At the r²SCAN level, the (131) surface of Na6LiAl3Ge2O12 (P2/m) shows an IP of 5.2 eV. According to r²SCAN, the (011) surface of ZnSO4 (Pnma) has an IP of 8.2 eV. At the r²SCAN+rVV10 level, the (0001) surface of ScSiTe3 (R-3) shows an IP of 5.7 eV. At the r²SCAN+rVV10 level, a (010)-oriented surface of TlO(OH) (P2_1/c, #14) shows an IP of 7.0 eV. At the r²SCAN+U level, a (103)-oriented Ni4TiO6 surface (Fddd, #70) shows an IP of 5.5 eV. At the r²SCAN level, a (0001)-oriented Mg2Al2S5 surface (P-3m1, #164) shows an IP of 5.5 eV. As measured, PbS (Fm-3m) has an ionisation energy of 5 eV (photoemission threshold). At the r²SCAN+rVV10 level, a (100)-oriented B1 lead monosulfide surface shows an IP of 4.4 eV. At the r²SCAN level, a (111)-oriented Ca2Zr3O8 surface (C2/m, #12) shows an IP of 5.9 eV. According to r²SCAN, a (110)-oriented β-YPS surface (C2/m, #12) has an IP of 6.5 eV. At the r²SCAN+U level, a (111)-oriented Li2FeAlO4 surface (P2/m, #10) shows an IP of 5.1 eV. According to r²SCAN, a (010)-oriented BeGeSi2As2 surface (Cmc2_1, #36) has an IP of 4.9 eV. According to r²SCAN, a (001)-oriented BaAcSiO3N surface (P2_1/c, #14) has an IP of 2.9 eV. At the r²SCAN level, a (111)-oriented In4GeS4 surface (Pa-3, #205) shows an IP of 5.6 eV. At the r²SCAN level, the (011) surface of YCu3S3 (Pnma) shows an IP of 5.1 eV. According to r²SCAN+rVV10, a (110)-oriented BeGaAsTe surface (P222_1, #17) has an IP of 5.3 eV. At the r²SCAN+rVV10 level, a (001)-oriented Ca2CuCl5 surface (P-1, #2) shows an IP of 6.0 eV. According to r²SCAN, a (121)-oriented perovskite scandium chromite surface has an IP of 5.3 eV. As measured, ZnO (P63mc) has an ionisation energy of 7.82 eV (photoemission threshold). According to r²SCAN, the (100) surface of ZnO (P42/mnm) has an IP of 5.8 eV. At the r²SCAN level, a (130)-oriented ThAl4C4 surface (I4/m, #87) shows an IP of 4.2 eV. According to r²SCAN, a (110)-oriented Mg2TeO5 surface (Cmcm, #63) has an IP of 7.1 eV. According to r²SCAN+U, the (001) surface of Cu3Ge2Nb2O12 (P-1) has an IP of 7.3 eV. At the r²SCAN+rVV10 level, a (010)-oriented Cs2Hg2I4Br2·H2O surface (Pc, #7) shows an IP of 6.6 eV. At the r²SCAN level, a (0001)-oriented KRhGeSeS3 surface (R-3, #148) shows an IP of 4.9 eV. At the r²SCAN level, a (010)-oriented CdZn2O3 surface (Cmc2_1, #36) shows an IP of 5.8 eV. At the r²SCAN level, a (110)-oriented Be4TeO7 surface (F-43m, #216) shows an IP of 7.9 eV. According to r²SCAN+rVV10, a (02-1)-oriented BaSrC3 surface (P-1, #2) has an IP of 2.5 eV. According to r²SCAN, the (100) surface of GeS2 (I-42d) has an IP of 6.0 eV. According to r²SCAN, the (100) surface of MgO2 (Pa-3) has an IP of 5.9 eV. According to r²SCAN, a (110)-oriented strontium zincate surface (I-42d, #122) has an IP of 3.9 eV. At the r²SCAN+rVV10 level, a (110)-oriented Sr3Lu2Si3O12 surface (Ia-3d, #230) shows an IP of 4.1 eV. According to r²SCAN, the (110) surface of HfSn2O6 (P42/mnm) has an IP of 7.7 eV. According to r²SCAN, a (100)-oriented KAl(CN2)2 surface (P-4n2, #118) has an IP of 4.7 eV.